r2SCAN meta-GGA gives NiYGeSi (space group Cmcm) a ratio of the second-greatest to the greatest of the three principal plasma energies of 0.96, a share of sunlight that a flat surface absorbs of 46 %, a transmittance of daylight through a film 10 nm thick of 25 %, a plasmonic quality −ε1/ε2 at 633 nm of 0.00, a reflectance at 633 nm of 49 % and a contrast of the reflectance between polarisations at 633 nm of 6 points.

r2SCAN meta-GGA predicts that Al3Ta4 (space group P6/mmm) has a ratio of the second-greatest to the greatest of the three principal plasma energies of 1, a share of sunlight that a flat surface absorbs of 39 %, a transmittance of daylight through a film 10 nm thick of 17 %, a plasmonic quality −ε1/ε2 at 633 nm of 0.00, a reflectance at 633 nm of 53 % and a contrast of the reflectance between polarisations at 633 nm of 6 points.

r2SCAN+rVV10 predicts that SnHf2 (space group P63/mmc) has a ratio of the second-greatest to the greatest of the three principal plasma energies of 0.61, a share of sunlight that a flat surface absorbs of 42 %, a transmittance of daylight through a film 10 nm thick of 24 %, a plasmonic quality −ε1/ε2 at 633 nm of 0.00, a reflectance at 633 nm of 54 % and a contrast of the reflectance between polarisations at 633 nm of 7 points.

r2SCAN+rVV10 gives Ge2SbTe4 (space group C2/m) a ratio of the second-greatest to the greatest of the three principal plasma energies of 0.89, a share of sunlight that a flat surface absorbs of 45 %, a transmittance of daylight through a film 200 nm thick of 0.00 %, a plasmonic quality −ε1/ε2 at 555 nm of 0.00, a reflectance at 555 nm of 59 % and a contrast of the reflectance between polarisations at 555 nm of 9 points.

r2SCAN meta-GGA gives L21 GaMnCo2 a ratio of the second-greatest to the greatest of the three principal plasma energies of 1, a share of sunlight that a flat surface absorbs of 47 %, a transmittance of daylight through a film 10 nm thick of 20 %, a plasmonic quality −ε1/ε2 at 633 nm of 0.00, a reflectance at 633 nm of 45 % and a contrast of the reflectance between polarisations at 633 nm of 0 points.

r2SCAN meta-GGA predicts that Mn3Co4Si (space group R-3m) has a ratio of the second-greatest to the greatest of the three principal plasma energies of 1, a share of sunlight that a flat surface absorbs of 48 %, a transmittance of daylight through a film 10 nm thick of 22 %, a plasmonic quality −ε1/ε2 at 633 nm of 0.00, a reflectance at 633 nm of 40 % and a contrast of the reflectance between polarisations at 633 nm of 0 points.

r2SCAN meta-GGA gives Pt3Te2 (space group R32) a ratio of the second-greatest to the greatest of the three principal plasma energies of 1, a share of sunlight that a flat surface absorbs of 44 %, a transmittance of daylight through a film 10 nm thick of 26 %, a plasmonic quality −ε1/ε2 at 633 nm of 0.07, a reflectance at 633 nm of 56 % and a contrast of the reflectance between polarisations at 633 nm of 6 points.

r2SCAN meta-GGA predicts that Y4Si3 (space group I-43d) (remark: only rough, in a semimetal) has a ratio of the second-greatest to the greatest of the three principal plasma energies of 1.

r2SCAN meta-GGA predicts that Zr3N (space group R-3c) has a ratio of the second-greatest to the greatest of the three principal plasma energies of 0.75, a share of sunlight that a flat surface absorbs of 46 %, a transmittance of daylight through a film 10 nm thick of 24 %, a plasmonic quality −ε1/ε2 at 633 nm of 0.00, a reflectance at 633 nm of 55 % and a contrast of the reflectance between polarisations at 633 nm of 11 points.

r2SCAN meta-GGA predicts that KBaGa (space group Cmcm) has a ratio of the second-greatest to the greatest of the three principal plasma energies of 0.98, a share of sunlight that a flat surface absorbs of 52 %, a transmittance of daylight through a film 10 nm thick of 63 %, a plasmonic quality −ε1/ε2 at 633 nm of 0.40, a reflectance at 633 nm of 43 % and a contrast of the reflectance between polarisations at 633 nm of 10 points.

r2SCAN meta-GGA gives OsTi5 (space group C2/m) a ratio of the second-greatest to the greatest of the three principal plasma energies of 0.87, a share of sunlight that a flat surface absorbs of 44 %, a transmittance of daylight through a film 10 nm thick of 19 %, a plasmonic quality −ε1/ε2 at 633 nm of 0.00, a reflectance at 633 nm of 51 % and a contrast of the reflectance between polarisations at 633 nm of 3 points.

r2SCAN meta-GGA predicts that Ru2Si (space group Pnma) has a ratio of the second-greatest to the greatest of the three principal plasma energies of 0.75, a share of sunlight that a flat surface absorbs of 37 %, a transmittance of daylight through a film 10 nm thick of 14 %, a plasmonic quality −ε1/ε2 at 633 nm of 0.02, a reflectance at 633 nm of 61 % and a contrast of the reflectance between polarisations at 633 nm of 5 points.

r2SCAN meta-GGA gives SnGaNi (space group F-43m) a ratio of the second-greatest to the greatest of the three principal plasma energies of 1, a share of sunlight that a flat surface absorbs of 34 %, a transmittance of daylight through a film 200 nm thick of 0.00 %, a plasmonic quality −ε1/ε2 at 555 nm of 0.00, a reflectance at 555 nm of 58 % and a contrast of the reflectance between polarisations at 555 nm of 0 points.

r2SCAN+rVV10 gives ScTi2N (space group Cmmm) a ratio of the second-greatest to the greatest of the three principal plasma energies of 0.93, a share of sunlight that a flat surface absorbs of 46 %, a transmittance of daylight through a film 10 nm thick of 30 %, a plasmonic quality −ε1/ε2 at 633 nm of 0.23, a reflectance at 633 nm of 58 % and a contrast of the reflectance between polarisations at 633 nm of 8 points.

r2SCAN meta-GGA gives Tb4PtGa12 (space group Im-3m) a ratio of the second-greatest to the greatest of the three principal plasma energies of 1, a share of sunlight that a flat surface absorbs of 35 %, a transmittance of daylight through a film 10 nm thick of 16 %, a plasmonic quality −ε1/ε2 at 300 nm of 0.519, a reflectance at 300 nm of 56 % and a contrast of the reflectance between polarisations at 300 nm of 0 points.

r2SCAN+rVV10 gives BiPt2Ho5 (space group I4/mcm) a ratio of the second-greatest to the greatest of the three principal plasma energies of 0.92, a share of sunlight that a flat surface absorbs of 47 %, a transmittance of daylight through a film 10 nm thick of 37 %, a plasmonic quality −ε1/ε2 at 633 nm of 0.19, a reflectance at 633 nm of 53 % and a contrast of the reflectance between polarisations at 633 nm of 9 points.